First-principles data

| compound | case | theory | remark | result |
|---|---|---|---|---|
| H-passivated Al0.25Ga0.75N(0001), except at the reaction site | reaction Mg(C5H5)2(g) + NH2* → NH(MgC5H5)* + C5H6(g) (exchange with a surface group; the two bonds swap partners) at a surface Ga atom, 3/4 ML H, with an H-terminated Ga neighbour, 1.04 nm² supercell | transition-state theory on HSE06-D3(BJ)//r²SCAN+rVV10 | not checked against measurements; a higher saddle may lie on the way; one random arrangement of the alloy; the saddle covers only a later part of the step; the surface rearranged as it relaxed | base-10 logarithm of the rate constant (s⁻¹) at 700 °C, with the start of the path as the reference state 3.4; base-10 logarithm of the rate constant (s⁻¹) at 900 °C, with the start of the path as the reference state 5.2; base-10 logarithm of the rate constant (s⁻¹) at 1100 °C, with the start of the path as the reference state 6.5 |
| clean Si(001)-(2×1) surface | reaction SbH3(g) → SbH2* + H* (dissociative adsorption; SbH2 goes to the Si atom and H to the Ge atom) at the two atoms of one dimer (bare Si and bare Ge), lateral cell area of 2.36 nm² | transition-state theory on RPBE//r²SCAN+rVV10 | r2SCAN+rVV10 missed its lab check on barriers; a lower path may exist | log10(k/s⁻¹) from the adsorbed state at 800 °C 9.7; log10(k/s⁻¹) from the adsorbed state at 1000 °C 10.2 |
| 4H-SiC(0001), with one OH on each top Si atom | etch step (*C)3Si(OH) + HF(g) + HF(g) → (*C)3SiF + HF(g) + H2O(g) (HF replacing OH, with a second HF as the proton's relay), 0.98 nm² cell | transition-state theory on r²SCAN+rVV10 | this method missed its lab check on barriers; on the hexagonally stacked one of this polytype's two terraces | log10(k/s⁻¹) from the adsorbed state at 25 °C -20.2; log10(k/s⁻¹) from the adsorbed state at 250 °C -6.7; log10(k/s⁻¹) from the adsorbed state at 600 °C 0.4 |
| α-cristobalite SiO2(101) with 4.9 single silanols per nm² | reaction O-SiH2(NHtBu)* + NH3 → O-SiH2(NH2)* + tBuNH2 (co-reactant's ligand exchange; following O-H* + SiH2(NHtBu)2 → O-SiH2(NHtBu)* + tBuNH2; the grafted Si is bonded to one O of the surface), 1.63 nm² cell | transition-state theory on RPBE//r²SCAN+rVV10 | r2SCAN+rVV10 missed its lab check on barriers; a higher saddle may lie on the way; a lower path may exist; the products lie above the transition state | log10(k/s⁻¹) from the adsorbed state at 300 °C 1.1; log10(k/s⁻¹) from the adsorbed state at 400 °C 2.6 |
| Si(001)-2×1 surface with a single subsurface P atom beneath the reactive site, otherwise clean | reaction H* + H* → H2(g) (recombinative desorption) at the two atoms of one dimer (Si-H and Si-H), lateral cell area of 2.36 nm² | transition-state theory on RPBE//r²SCAN+rVV10 | r2SCAN+rVV10 missed its lab check on barriers | log k (base 10, s⁻¹), 400 °C -4.5; log k (base 10, s⁻¹), 600 °C -0.3; log k (base 10, s⁻¹), 800 °C 2.3; log k (base 10, s⁻¹), 1000 °C 4.1 |
| Ge(001)-(2×1):H | reaction H* + H* → H2(g) (recombinative desorption) at the two atoms of one dimer (Ge-H and Sn-H), lateral cell area of 2.56 nm² | transition-state theory on HSE06-D3(BJ)//r²SCAN+rVV10 | r2SCAN+rVV10 missed its lab check on barriers; a higher saddle may lie on the way; the surface rearranged as it relaxed | log k (base 10, s⁻¹), 300 °C -2.2; log k (base 10, s⁻¹), 400 °C 0.1; log k (base 10, s⁻¹), 500 °C 1.9 |
| Si(110) surface covered with adsorbed hydrogen | reaction Si3H8(g) + H* → SiH3* + Si2H6(g) (exchange with a surface group; the molecule's Si atom gives one of its own H atoms to the leaving group, and takes the surface's) at a surface Si atom, lateral cell area of 1.25 nm² | transition-state theory on r²SCAN+rVV10 | not checked against measurements | log10(k/s⁻¹) from the adsorbed state at 800 °C 3.9 |
| amorphous HfO2 with 6.7 F per nm² | ligand transfer F* + TiCl4 → Cl* + TiFCl3, which hands Cl to a top Hf atom (originally bonded to 5 F and 1 O), 1.19 nm² cell | transition-state theory on HSE06-D3(BJ)//r²SCAN+rVV10 | r2SCAN+rVV10 missed its lab check on barriers; a higher saddle may lie on the way; a lower path may exist; a more strongly bound state lies off this path; much of the barrier may be the way back from a partly reacted state; one patch of a glass that a learned potential made; the barrier may be largely the molecule's release from another site; the products lie above the transition state; the surface is metastable, as it has a lower form | log10(k/s⁻¹) from the adsorbed state at 150 °C 2.5; log10(k/s⁻¹) from the adsorbed state at 250 °C 4.6; log10(k/s⁻¹) from the adsorbed state at 350 °C 6.0 |
| bare molybdenum (110) facet | etch step CH3F(g) → CH3 (on 3 Mo) + F (on 3 Mo) (CH3F breaking its C-F bond), A = 1.12 nm² per surface cell | transition-state theory on r²SCAN+rVV10 | not checked against measurements; its electronic state is in doubt | log10(k/s⁻¹) from the adsorbed state at 25 °C 0.2; log10(k/s⁻¹) from the adsorbed state at 250 °C 5.4; log10(k/s⁻¹) from the adsorbed state at 600 °C 8.3 |
| otherwise H-covered Ge(110) | reaction AsH2C(CH3)3(g) → AsHC(CH3)3* + H* (dissociative adsorption) at two bonded surface atoms (bare Ge and bare Ge), 1.36 nm² cell | transition-state theory on HSE06-D3(BJ)//r²SCAN+rVV10 | r2SCAN+rVV10 missed its lab check on barriers | log10(k/s⁻¹) from the adsorbed state at 300 °C 6.1; log10(k/s⁻¹) from the adsorbed state at 400 °C 7.1; log10(k/s⁻¹) from the adsorbed state at 500 °C 7.9 |
| OH/H-terminated GaN(10-10) (one OH per surface Ga, one H per surface N) | etch step *Ga + *OH + HF(g) + H2O(g) → *Ga-F + H2O(g) + H2O(g) (HF turning OH into H2O, with H2O as the proton's relay), 0.99 nm² slab model | transition-state theory on r²SCAN+rVV10 | not checked against measurements; the products lie above the transition state | log10(k/s⁻¹) for barrier crossing from the adsorbed state at 25 °C 9.9; log10(k/s⁻¹) for barrier crossing from the adsorbed state at 250 °C 10.8; log10(k/s⁻¹) for barrier crossing from the adsorbed state at 600 °C 11.4 |
| β-Si3N4(0001) with 6.0 Si-H and 6.0 NH per nm² | etch step (*N)2(*NH)SiH + HF(g) + H2O(g) → (*N)2(*NH)SiF + H2(g) + H2O(g) (HF replacing H, with H2O as the proton's relay), A = 1.50 nm² per surface cell | transition-state theory on RPBE//r²SCAN+rVV10 | r2SCAN+rVV10 missed its lab check on barriers | log10(k/s⁻¹) from the adsorbed state at 25 °C -16.7 |
| clean InN(10-10) | reaction Mg(C5H5)2(g) → MgC5H5* + C5H5* (dissociative adsorption; MgC5H5 goes to the N atom and C5H5 to the In atom) at two bonded surface atoms (bare In and bare N), 1.61 nm² cell | transition-state theory on RPBE//r²SCAN+rVV10 | r2SCAN+rVV10 missed its lab check on barriers; a higher saddle may lie on the way; the saddle covers only a later part of the step; the saddle may be that of another motion | log10 of the rate coefficient in s⁻¹ for the barrier crossing out of an intermediate at 400 °C 9.3; log10 of the rate coefficient in s⁻¹ for the barrier crossing out of an intermediate at 550 °C 9.9; log10 of the rate coefficient in s⁻¹ for the barrier crossing out of an intermediate at 700 °C 10.4 |
| hydroxylated α-Al2O3(0001), with 15.3 bridging OH per nm² | reaction O-H* + (O)2AlEt* → (O)3Al* + C2H6 (later ligand exchange; following O-H* + AlEt3 → O-AlEt2* + C2H6 and then O-H* + O-AlEt2* → (O)2AlEt* + C2H6; the grafted Al is bonded to one Al, two O and one OH of the surface), 1.37 nm² cell | transition-state theory on RPBE//r²SCAN+rVV10 | r2SCAN+rVV10 missed its lab check on barriers | log k (base 10, s⁻¹), 100 °C -15.7; log k (base 10, s⁻¹), 200 °C -9.8; log k (base 10, s⁻¹), 300 °C -6.0; log k (base 10, s⁻¹), 400 °C -3.3 |
| clean Si(001)-2×1, with one Sn atom just under the site | reaction SiH4(g) → SiH3* + H* (dissociative adsorption) at the two atoms of one dimer (bare Si and bare Si), 2.36 nm² cell | transition-state theory on HSE06-D3(BJ)//r²SCAN+rVV10 | r2SCAN+rVV10 missed its lab check on barriers | log10(k/s⁻¹) from the adsorbed state at 800 °C 10.9; log10(k/s⁻¹) from the adsorbed state at 1000 °C 11.1 |